Calculated properties

Formula	Space group	Functional	Result
NH4SnI3	Pnma, No. 62	HSE06	calculated least direct gap 2.65 eV
Li2Mg3Cl8	C2/m, No. 12	HSE06	calculated least direct gap 6.94 eV
Hf2TiO6	P4_2/mnm, No. 136	HSE06	calculated least direct gap 4.41 eV; density 7.84 g/cm³; energy above competing phases 52 meV/atom
Cu2Ta4O11	C2/c, No. 15	HSE06	calculated least direct gap 2.84 eV; calculated band gap with spin-orbit coupling 2.55 eV; density 8.19 g/cm³; energy above competing phases 20 meV/atom